Simulation summary

1. calcium rhodium antimonide Ca2Rh12Sb7 (P-6, #174), (10-10) facet: RPBE adsorption energy of whole H2 in RPBE -0.42 eV